DFT results

[r2SCAN+rVV10] GeSbTe3 (10-14) (space group R-3), terminated by Te over Ge: surface energy = 0.39 J/m2
[r2SCAN meta-GGA] Pd-Sn compound PdSn (space group Pnma), (100) facet, terminated by Sn over Pd: surface energy = 1.34 J/m2
[r2SCAN meta-GGA] NbFeSb (niobium iron antimonide) (space group F-43m), (100) facet, terminated by a half-occupied layer of Fe over NbSb: surface energy = 2.41 J/m2
[r2SCAN meta-GGA] GdAl (space group Pbcm), (110) surface, ending in Gd over Gd and Gd: surface energy = 1.16 J/m2
[r2SCAN meta-GGA] Mg-Pt-Al compound MgPtAl (space group Pnma), (101) facet, terminated by MgPt over Mg: surface energy = 1.18 J/m2
[r2SCAN meta-GGA] melilite-type Ba2ZnGe2OS6 (110), terminated by a half-occupied layer of Zn over 2 S: surface energy = 0.52 J/m2
[r2SCAN meta-GGA] Co2AuGe4 (cobalt gold germanide) (space group R-3m), (0001) facet, terminated by Ge over Co: surface energy = 1.15 J/m2
[r2SCAN meta-GGA] 4H-ZnS (10-10), terminated by a half-occupied layer of Zn2S2 over ZnS: surface energy = 0.68 J/m2